Computed values

Calculations on Hg substituting for In (next to 1 As and 5 Sb) in In7As3Sb4 (C2/m) (1 in 21) with r²SCAN+SOC (remark: doubtful: it includes the strain energy of another functional's geometry) yield a substitutional energy of 0.43 eV.

Calculations on Sr substituting for Ba in Ba4Sb3 (I-43d) (1 in 16) with MACE-MPA-0 (machine-learned potential) yield a substitutional energy of 0.09 eV.

With PBEsol, we obtain for H substituting for N in MoN (P3m1) (1 in 18) a substitutional energy of 0.26 eV.

With PBEsol, we obtain for Pd_{Ni} in Y2NiAl4Si2 (C2/m) (substituted fraction x = 1/4) a substitutional energy of -0.25 eV.

With HSE06, we obtain for Ir_{Pb} in PbO2 (Pnma) (substituted fraction x = 1/8) a substitutional energy of 0.30 eV.

Calculations on K substituting for W in WAlO4 (Cmmm) (1 in 4) with vdW-DF-C09 (remark: doubtful: it includes the strain energy of another functional's geometry) yield a substitutional energy of 4.58 eV.

With r²SCAN+D3(BJ), we obtain for P substituting for Se (site 3 of 5) in TiSn4S5Se5 (P3m1) (1 in 15) a substitutional energy of 2.07 eV.

Calculations on Ga_{Si} in Zr2TaSiC4 (P3m1) (substituted fraction x = 1/4) with r²SCAN+SOC yield a substitutional energy of -0.01 eV.

Calculations on Pb substituting for Ag in Ag2GeS3 (Cm) (1 in 12) with PBEsol yield a substitutional energy of 0.26 eV.

With rVV10, we obtain for In_{Ga} (site 4 of 7) in Ga7AlSe5S3 (P3m1) (substituted fraction x = 1/21) a substitutional energy of 0.22 eV.

Calculations on Ta_{Hf} (next to 2 C and 1 N) in Hf4CN (Cmmm) (substituted fraction x = 1/16) with mBEEF (remark: doubtful: it includes the strain energy of another functional's geometry) yield a substitutional energy of 0.36 eV.

Calculations on Ir_{Cd} in Sr2PbO4-type Cd2SnO4 (substituted fraction x = 1/8) with r2SCAN yield a substitutional energy of 4.07 eV.

Calculations on I substituting for Se (3-fold site) in a sheet of HfSe3 (1 in 48) with HSE06 (remark: doubtful: it includes the strain energy of another functional's geometry) yield a substitutional energy of 0.81 eV.

With r2SCAN, we obtain for Al_{In} (site 1 of 4) in In4GaP2Sb3 (P1) (substituted fraction x = 1/16) a substitutional energy of -0.32 eV.

Calculations on As substituting for Ta in ferroelectric LiTaO3 (R3c) (1 in 8) with PET-OMat-S (machine-learned potential) yield a substitutional energy of 6.67 eV.

With MS2, we obtain for Al_{Pb} in PbS2 (Pa-3) (substituted fraction x = 1/16) (remark: doubtful: it includes the strain energy of another functional's geometry) a substitutional energy of -0.34 eV.

With LDA, we obtain for Au_{Ge} in Mn3Ge (Pm-3m) (substituted fraction x = 1/8) (remark: doubtful: it includes the strain energy of another functional's geometry) a substitutional energy of 1.16 eV.

With LDA, we obtain for Hg_{In} in RhCu2In (P4/mmm) (substituted fraction x = 1/8) (remark: doubtful: it includes the strain energy of another functional's geometry) a substitutional energy of 0.19 eV.

Calculations on B_{C} in Ti2CSb (R-3m) (substituted fraction x = 1/7) with PET-OMAD-S (machine-learned potential) yield a substitutional energy of 0.89 eV.

Calculations on Hg_{Cd} (site 1 of 2) in CdZnS2 (Cm) (substituted fraction x = 1/8) with MACE-MPA-0 (machine-learned potential) yield a substitutional energy of 1.03 eV.

With MS2, we obtain for Mg_{Na} in NaAgF6 (R-3) (substituted fraction x = 1/4) (remark: doubtful: it includes the strain energy of another functional's geometry) a substitutional energy of -3.52 eV.

Calculations on P_{Si} (site 2 of 5) in Ge9Si5 (Cm) (substituted fraction x = 1/15) with PET-OMat-S (machine-learned potential) yield a substitutional energy of 0.14 eV.

With r2SCAN, we obtain for Sc_{Nb} (site 1 of 2) in BiNbO4 (P-1) (substituted fraction x = 1/4) (remark: doubtful) a substitutional energy of 1.68 eV.

Calculations on Mn_{V} in V3Co (Pm-3n) (substituted fraction x = 1/24) with SevenNet-0 (machine-learned potential) yield a substitutional energy of -0.13 eV.